According to r2SCAN ΔSCF on r2SCAN+rVV10 geometries, a surface Hf atom (bonded to 6 O, and to O of the adsorbate; 3.0 Å below the adsorbate-free surface's top heavy atom) beside intact adsorbed H2O on HfO2 (amorphous, 6.7 surface OH per nm²) (at a coverage of 0.84/nm²) (remark: its lab check passed, but had no case like this; one small patch, and a learned potential made the glass; less sure for a transition metal in a compound) has a Hf 4f7/2 BE shift from the substrate signal of 0.38 eV, an initial-state term of ΔEB(Hf 4f7/2) relative to the substrate line of 0.20 eV and a screening component of the substrate-referenced hafnium 4f7/2 binding-energy shift of 0.18 eV.